{"formula": "W5Mo2", "sg": "I4/mmm", "case": "biaxial ε_∥ = +1.2%, (001) plane", "xc": "DFT (PBEsol)", "N(E) within ~0.2 eV of E_F [states/eV per atom]": 0.519, "strain energy [meV atom⁻¹]": 8.298, "average in-plane stress (σ_xx + σ_yy)/2 (tensile > 0) [GPa]": 6.874}
{"formula": "PbRu2SnO6", "sg": "P4/mmm", "xc": "PBEsol+U", "N(E) within ~0.2 eV of E_F [states/eV per atom]": 0.565, "spin polarization near the Fermi level [%]": -2.15, "largest on-site spin moment [μ_B]": 1.011}
{"formula": "MnFeBi", "sg": "P-62m", "xc": "DFT-LDA", "N(E) within ~0.2 eV of E_F [states/eV per atom]": 0.991, "spin polarization near the Fermi level [%]": -38.37, "largest on-site spin moment [μ_B]": 3.433}
{"formula": "hafnium(IV) carbide", "sg": "Fm-3m", "case": "in the TaC lattice", "xc": "LDA (VWN)", "N(E) within ~0.2 eV of E_F [states/eV per atom]": 0.140}